Relaxed structures from a DFT study of the etch step (*O)2Si(OH)2 + HF(g) + H2O(g) → (*O)SiF(OH)2 + *OH + H2O(g) (HF breaking the Si-O back bond, with H2O as the proton's relay) on amorphous SiO2 with 4.1 OH per nm²

They can include metastable forms and reference structures, such as a clean host or a free molecule. Learned potentials proposed many of the starting structures, and made any amorphous part.

A slab (FH13O60Si29), relaxed in r2SCAN+rVV10 with the first 34 atoms held:
103
Lattice="12.0481 0 0 -0.1842 12.0409 0 0 0 25" pbc="T T F"
H 6.495 8.504 6
H 1.397 2.37 6.221
H 5.891 4.253 6.189
H 11.44 11.547 6.235
O 0.269 11.591 6.618
O 0.771 2.226 6.933
O 8.161 3.645 7.092
H 10.633 4.226 7.212
Si 6.606 3.958 7.436
Si 6.571 8.685 7.449
Si 0.771 0.764 7.654
O 7.192 10.182 7.744
H 2.94 4.14 7.884
Si 9.444 3.98 8.027
O 5.941 2.668 8.148
O 7.549 7.546 8.092
O 5.076 8.57 8.086
O 2.237 0.405 8.21
O 6.488 5.182 8.481
O 9.145 0.083 8.704
O 11.695 0.874 8.784
O 9.067 5.368 8.81
O 3.884 10.753 8.875
O 9.703 2.679 8.951
Si 7.654 6.183 8.968
Si 7.948 10.878 9.001
Si 3.326 0.06 9.347
Si 10.2 1.178 9.301
Si 4.285 9.267 9.312
O 8.806 9.659 9.647
O 2.968 8.441 9.835
O 6.863 11.426 10.101
O 5.329 9.28 10.562
O 2.308 11.819 10.685
Si 3.012 4.304 9.334
O 3.003 5.897 9.483
O 4.471 1.166 9.66
Si 5.36 2.517 9.664
O 4.385 3.752 9.985
O 1.808 3.599 10.161
O 7.268 6.501 10.485
Si 2.831 7.031 10.592
O 6.534 2.629 10.796
O 10.347 1.111 10.902
Si 9.177 9.467 11.226
O 1.383 6.8 11.294
O 11.72 3.3 11.531
O 10.661 9.985 11.522
O 4.113 7.049 11.6
Si 1.29 3.327 11.674
O 8.983 7.951 11.741
Si 7.106 11.513 11.707
O 9.046 3.223 11.771
Si 10.459 2.378 11.908
Si 7.642 7.06 11.94
Si 4.975 8.399 11.929
O 7.998 0.88 12.014
Si 7.613 2.441 11.989
Si 1.997 0.288 12.137
O 8.144 10.351 12.103
O 1.931 1.923 12.215
O 0.315 11.794 12.347
O 6.4 7.916 12.547
H 8.563 5.147 12.648
O 1.656 4.591 12.652
O 5.871 11.423 12.747
Si 1.138 6.14 12.769
Si 11.421 10.585 12.819
O 7.908 5.802 12.926
O 4.036 9.289 12.886
O 2.748 11.625 13.258
O 10.719 1.855 13.399
O 11.671 6.174 13.384
O 0.24 9.347 13.382
O 7.156 2.809 13.494
O 1.942 7.189 13.725
O 10.356 11.246 13.871
Si 3.388 10.307 13.971
Si 1.172 8.477 14.393
Si 5.95 11.399 14.405
Si 10.321 0.714 14.477
H 8.028 10.577 14.548
H 7.472 5.587 14.601
O 8.767 0.991 14.815
Si 7.439 1.946 14.876
Si 11.248 6.556 14.934
O 2.312 9.505 14.886
O 7.143 10.398 14.887
O 4.569 10.787 14.948
O 6.247 0.855 14.98
O 9.711 7.045 15.007
O 0.15 7.796 15.45
O 7.539 5.622 15.575
O 11.282 0.783 15.768
O 11.49 5.212 15.806
H 7.451 8.862 15.877
H 7.461 3.9 16.012
O 7.512 2.931 16.125
Si 8.511 6.822 16.093
H 11.3 1.583 16.296
O 7.777 8.18 16.484
H 11.203 5.236 16.723
F 9.175 6.271 17.424

A slab (H12O60Si29), relaxed in r2SCAN+rVV10 with the first 34 atoms held:
101
Lattice="12.0481 0 0 -0.1842 12.0409 0 0 0 25" pbc="T T F"
H 6.495 8.504 6
H 1.397 2.37 6.221
H 5.891 4.253 6.189
H 11.44 11.547 6.235
O 0.269 11.591 6.618
O 0.771 2.226 6.933
O 8.161 3.645 7.092
H 10.633 4.226 7.212
Si 6.606 3.958 7.436
Si 6.571 8.685 7.449
Si 0.771 0.764 7.654
O 7.192 10.182 7.744
H 2.94 4.14 7.884
Si 9.444 3.98 8.027
O 5.941 2.668 8.148
O 7.549 7.546 8.092
O 5.076 8.57 8.086
O 2.237 0.405 8.21
O 6.488 5.182 8.481
O 9.145 0.083 8.704
O 11.695 0.874 8.784
O 9.067 5.368 8.81
O 3.884 10.753 8.875
O 9.703 2.679 8.951
Si 7.654 6.183 8.968
Si 7.948 10.878 9.001
Si 3.326 0.06 9.347
Si 10.2 1.178 9.301
Si 4.285 9.267 9.312
O 8.806 9.659 9.647
O 2.968 8.441 9.835
O 6.863 11.426 10.101
O 5.329 9.28 10.562
O 2.308 11.819 10.685
Si 3.017 4.298 9.329
O 3.016 5.893 9.456
O 4.471 1.164 9.66
Si 5.363 2.515 9.667
O 4.389 3.75 9.987
O 1.814 3.589 10.153
O 7.312 6.423 10.531
Si 2.848 7.019 10.572
O 6.525 2.614 10.813
O 10.339 1.092 10.903
Si 9.197 9.466 11.215
O 1.406 6.781 11.274
O 11.732 3.274 11.532
O 10.679 9.996 11.503
O 4.136 7.028 11.574
Si 1.301 3.313 11.668
O 8.996 7.956 11.712
Si 7.105 11.484 11.703
O 9.04 3.181 11.761
Si 10.455 2.369 11.904
Si 4.96 8.398 11.911
Si 7.614 2.436 12.001
Si 7.652 7.075 11.964
Si 2.005 0.281 12.141
O 7.949 0.857 12.071
O 8.177 10.357 12.105
O 1.948 1.915 12.218
O 0.326 11.789 12.37
O 6.407 7.994 12.495
O 1.69 4.573 12.641
Si 1.168 6.122 12.747
O 5.857 11.307 12.717
Si 11.423 10.577 12.815
O 3.971 9.257 12.852
O 7.934 6.018 13.142
O 11.708 6.154 13.339
O 2.758 11.617 13.268
O 10.715 1.843 13.398
O 0.226 9.327 13.37
O 7.149 2.772 13.525
O 1.962 7.18 13.707
O 10.35 11.236 13.869
Si 3.356 10.268 13.958
Si 1.158 8.446 14.374
H 7.985 10.293 14.397
Si 5.951 11.237 14.362
Si 10.339 0.703 14.476
Si 8.265 6.37 14.712
O 9.696 7.148 14.73
Si 7.394 1.829 14.836
O 7.133 10.233 14.846
O 6.257 0.698 14.934
O 8.802 1.031 14.888
Si 11.198 6.569 14.857
O 2.275 9.492 14.886
O 4.563 10.682 14.939
H 6.996 8.184 15.184
O 7.108 7.249 15.402
O 0.138 7.75 15.42
O 8.531 5.013 15.547
O 11.323 0.77 15.753
H 7.852 4.372 15.819
O 11.265 5.295 15.846
H 10.384 4.915 15.997
O 7.232 2.809 16.128
H 11.443 1.611 16.199
H 6.64 2.53 16.828
